DFT results

At the r2SCAN+rVV10 level, BaSc2P2 (I4/mmm) shows a resistivity times mean free path along worst axis of 102 ×10⁻¹⁶ Ω m².
According to r2SCAN, NbPt12Zn3 (P4/mmm) has a resistivity times mean free path along worst axis of 19.0 ×10⁻¹⁶ Ω m².
At the r2SCAN level, tetragonal Ta-Mn-Ru compound TaMnRu2 (P4/mmm) shows a resistivity times mean free path along worst axis of 21.1 ×10⁻¹⁶ Ω m².
At the r2SCAN level, CaMg3Pd (Cmmm) shows a resistivity times mean free path along worst axis of 15.4 ×10⁻¹⁶ Ω m².
According to r2SCAN, LaNiAuGe2 (I-4m2) has a resistivity times mean free path along worst axis of 16.8 ×10⁻¹⁶ Ω m².
According to r2SCAN, Sc2HfCuAu2Zn3 (Amm2) has a resistivity times mean free path along worst axis of 38.6 ×10⁻¹⁶ Ω m².
According to r2SCAN, tetragonal Sr-Ag-Ga compound Sr5AgGa2 (I4/mcm) has a resistivity times mean free path along worst axis of 41.5 ×10⁻¹⁶ Ω m².
According to r2SCAN, monoclinic Y6ZnSe2S3 (C2/m) has a resistivity times mean free path along worst axis of 26.1 ×10⁻¹⁶ Ω m².
According to r2SCAN, orthorhombic Ca-Pt-Zn compound Ca2PtZn (Amm2) has a resistivity times mean free path along worst axis of 22.3 ×10⁻¹⁶ Ω m².
According to r2SCAN, rhombohedral Sr-Cu-Zn compound Sr2Cu2Zn15 (R-3m) has a resistivity times mean free path along worst axis of 18.2 ×10⁻¹⁶ Ω m².
At the r2SCAN level, Pd2ZrSi (Cmcm) shows a resistivity times mean free path along worst axis of 18.4 ×10⁻¹⁶ Ω m².
According to r2SCAN, tetragonal Pd-Cu-Ag compound Pd5Cu2Ag (I4/mmm) has a resistivity times mean free path along worst axis of 10.4 ×10⁻¹⁶ Ω m².
At the r2SCAN level, tetragonal V-Pd-Tl compound VPd6Tl (P4/mmm) shows a resistivity times mean free path along worst axis of 44.5 ×10⁻¹⁶ Ω m².
At the r2SCAN level, tetragonal Mg-Ti-Mn compound MgTi5Mn4 (P4/mmm) shows a resistivity times mean free path along worst axis of 43.6 ×10⁻¹⁶ Ω m² and a spin polarisation of current of -35 %.
At the r2SCAN+U level, monoclinic nickel technetium oxide (NiTcO2) (C2/m) shows a resistivity times mean free path along worst axis of 348 ×10⁻¹⁶ Ω m² and a spin polarisation of current of -64 %.
According to r2SCAN, HfRuPtCu (Pmmm) has a resistivity times mean free path along worst axis of 16.1 ×10⁻¹⁶ Ω m² and a spin polarisation of current of -16 %.